Calculations on interstitial Sn inside the layer in free-standing monolayer 1T-SnSe2 with HSE06 (remark: the same atoms are lower as another defect; such sites, shapes and spins missed their lab check) yield a total spin magnetization for charge state +2 of 0.0 μ_B and a total spin magnetization for charge state 0 of 0.0 μ_B.
With PBEsol on rescaled r²SCAN geometries, we obtain for cleavage fracture on a (111) plane decorated with Ge_Cu substitutional defects in Cu (space group Fm-3m, #225) (4.52 Ge per nm² or 1 per 4 primitive cells of the plane, neutral cell, cut between atomic planes 2.06 Å apart) (remark: the same calculation in r2SCAN missed its lab check) a relaxed ΔW_sep per Ge atom (bulk-to-surface E_seg, negative if embrittling) of -0.81 eV and a relative shift of the relaxed separation work from the pure-crystal value of -17.9 %.
Calculations on an In atom (with a share of the trapped electrons; neighbours O at 2.07, 2.17 and 2.32 Å; nearest metal Zn at 2.65 Å; 2.45 Å from the defect) at interstitial H (charge -1; as a hydroxyl; nearest metals In at 2.4 Å, In at 2.5 Å, In at 2.6 Å, In at 2.9 Å and In at 3.1 Å) in a-In–Ga–Zn–O with cation ratio In:Ga:Zn = 10:1:1 with r²SCAN ΔSCF (remark: not checked against measurements; a learned potential made the glass; it may ionize in a larger cell; metals trap two of the electrons, and in HSE06 such forms are almost never as stable as charge +1; without the cell's charged background, about 0.2 eV higher per unit of positive charge) yield a ΔE_B(In 3d) with respect to the pristine-film In average of -0.46 eV.
With r²SCAN+rVV10, we obtain for a short-circuited Pt(001)/BaTiO3(001)/Pt(001) capacitor with a tetragonal P4mm film (9 cation planes thick, ending in BaO, fcc Pt strained to fit the film, abrupt single-domain model, planes counted from the interface that the polarization points away from) (remark: not checked against measurements) a local density of states at the Fermi energy in cation plane 1 of 0.013 per eV per cation, a local density of states at the Fermi energy in cation plane 2 of 0.022 per eV per cation, a local density of states at the Fermi energy in cation plane 3 of 0.00029 per eV per cation, a local density of states at the Fermi energy in cation plane 4 of 0.0015 per eV per cation, a local density of states at the Fermi energy in cation plane 5 of 1.3e-05 per eV per cation and a local density of states at the Fermi energy in cation plane 6 of 0.00057 per eV per cation.
Calculations on RuO4 adsorbed on a full inhibitor layer of butyl(dimethylamino)dimethylsilane (bound by SiMe2(nBu)(NMe2) + H* → SiC6H15* + C2H7N; 2.1 per nm²) on amorphous SiO2 with 4.1 OH per 100 Å² of surface (1.45 nm² cell) with transition-state theory on rev-vdW-DF2//r²SCAN+rVV10 (remark: not checked against measurements; one patch of a glass that a learned potential made; the slab has a lower form; with estimated vibrations) yield an Arrhenius parameter E_a of molecular desorption at 250 °C of 0.38 eV, a log10[k_des,mol (s⁻¹)] at 150 °C of 10.8, a log10[k_des,mol (s⁻¹)] at 250 °C of 11.7 and a log10[k_des,mol (s⁻¹)] at 350 °C of 12.3.
Calculations on the reaction Si-C + HCl → Si-Cl + H-C of one molecule with one Si-C bond in hydrogenated amorphous silicon carbonitride (a-SiCN:H, 39 at.% H, Si36N22C28H54 cell) (at one 1.89 Å bond picked for a low transition state and for a low product, with the attacked Si bonded to 1 H, 1 N and 2 C, and the leaving C to 1 H and 3 Si at angles of 90°, 110° and 146° to the bond) with PBE0-D3(BJ) on r²SCAN+rVV10 geometries (remark: barely checked against measurements; the glass is a bond-switching model; probably about 0.2 eV too low, to judge by coupled cluster on molecules; the highest of 2 saddles) yield an energy of the activated complex relative to the free gas and the bare glass of 0.45 eV and an E_a (from the molecule's lowest state next to the bond) of 0.90 eV.
Calculations on Ga on C's site in 4H-SiC (space group P63mc) (4H polytype, hexagonal (h) C site, charge -1, no free-carrier scattering, 1e20 defects/cm³, averaged over directions) with r²SCAN + T-matrix and Boltzmann transport (remark: this method missed its lab check on dopants that give free carriers; the defect's scattering is probably a little low) yield a lattice thermal conductivity suppression (1 − κ_L/κ_L,0) at room temperature of 59 % and a Δ(1/κ) at room temperature of 3.4 m K/kW.
Calculations on the reaction 31 Ni(CH2CHCH2)Cp(g) + 12 SiCl4(g) + 55 H2(g) → Ni31Si12(s) + 31 CpH(g) + 31 CH3CHCH2(g) + 48 HCl(g) with ωB97M-V with measured sublimation enthalpies and rev-vdW-DF2's formation energy of the solid (remark: this method missed its lab check) yield a ΔH_298K for the reaction of -33.13 eV.
With transition-state theory with Eckart tunneling on ωB97M-V//ωB97X-D3(BJ), we obtain for the gas-phase reaction WCl5 + Si(OH)2(OSiH3)2 → W(OSi(OH)(OSiH3)2)Cl4 + HCl (second reactant: a molecular model of a geminal silanol; surface modeled: silica) (remark: not checked against measurements; overstated, as the saddle lies below the reactants; strong spin-orbit coupling is left out) a log10 of the per-collision reaction probability at 100 °C in the high-pressure limit of -4.7, a log10 of the per-collision reaction probability at 200 °C in the high-pressure limit of -5.2, a log10 of the per-collision reaction probability at 300 °C in the high-pressure limit of -5.5 and a log10 of the per-collision reaction probability at 400 °C in the high-pressure limit of -5.7.
With r²SCAN, we obtain for an O vacancy holding one H in amorphous In-Ga-Zn oxide (In:Ga:Zn = 4:2:3) (charge +1, with H bonded to In at 1.83 Å, In at 2.16 Å, and 2.43 Å from the nearest O) (remark: a learned potential made the glass; this method's wavenumbers just missed their lab check) a highest harmonic wavenumber of H of 1505 cm-1 and a Bader charge of H of -0.45 e.
With HSE06 (partly with r²SCAN force constants) + T-matrix and Boltzmann transport, we obtain for a substitutional nickel atom in diamond (C) (charge +1, 1 unpaired electron, no free-carrier scattering, 1e20 defects/cm³) (remark: the same calculation in r2SCAN missed its lab check on dopants that give free carriers; leaves out scattering by the defect's spin or reorientation; rough, as its spin state depends on the k-points; rough, as a distortion around the defect is nearly unstable) a lattice thermal conductivity suppression (1 − κ_L/κ_L,0) at room temperature of 88 % and a Δ(1/κ) at room temperature of 2.8 m K/kW.
With rev-vdW-DF2//r²SCAN+rVV10, we obtain for the etch step (*Si)2(*SiCl)GeCl → the surface without it + GeCl2(g) (GeCl2 leaving, with its neighbour's Cl) on Si0.5Ge0.5(100)(2×1) with one Cl per dimer atom (at a site where one Ge atom starts bonded to Cl at 2.16, Si at 2.40, Si at 2.41, Si at 2.46 Å, 1.22 nm² cell) (remark: r2SCAN+rVV10 missed its lab check on barriers; for the first to leave a perfect terrace; one random arrangement of the alloy; other bonds change too; the products lie above the transition state; the saddle covers only part of the step; the saddle may be that of another motion) an activation barrier of 3.20 eV and an effective activation energy E_a,eff (largest uphill climb from any state to a later one, desorption included) of 3.60 eV.
With harmonic transition-state theory on rev-vdW-DF2, we obtain for AlFI2(ads) → AlI2(ads) + F(ads) on Al-terminated Al3Ti(110) (remark: this method missed its lab check on barriers) a log10 of the rate constant of the forward reaction in s⁻¹ at 200 °C of 7.5, a log10 of the rate constant of the forward reaction in s⁻¹ at 300 °C of 8.5, a log10 of the rate constant of the forward reaction in s⁻¹ at 400 °C of 9.2, a log10 of the reverse reaction rate per site in s⁻¹ at unit coverages and 300 °C of 11.2 and a log₁₀ of the surface reaction probability per collision from the gas phase at 300 °C of 0.0.
Calculations on a cobalt dopant on a silicon site in PtSi (space group Pnma, #62) with RPBE (remark: the crystal distorts easily, so it may depend on the cell) yield a m_loc(Co defect), sign relative to the total moment of the cell of 1.52 μ_B.
Calculations on ZrO2 (polar orthorhombic, Pca2_1) co-doped with Gd on 6.25% and Ti on 3.12% of cation sites, with charge-compensating vacancies on 1.56% of the O sublattice (stress-free, one quasi-random Zr29Gd2TiO63 cell) with r²SCAN+rVV10 yield an average transverse effective charge Z*_T of Gd of 4.09 e, an average transverse effective charge Z*_T of Zr of 5.36 e, an average transverse effective charge Z*_T of Ti of 4.94 e and an average transverse effective charge Z*_T of O of -2.68 e.
Calculations on an isolated pair of neutral N and Lu atoms (lowest electronic state found, relative to the separate atoms) with scalar-relativistic CCSD(T) (remark: not checked against measurements; less sure, as one determinant describes the pair poorly) yield a pair interaction energy at an interatomic distance of 1 Å of 40.88 eV, a pair interaction energy at an interatomic distance of 1.1 Å of 22.85 eV, a pair interaction energy at an interatomic distance of 1.2 Å of 12.33 eV and a pair interaction energy at an interatomic distance of 1.4 Å of 1.846 eV.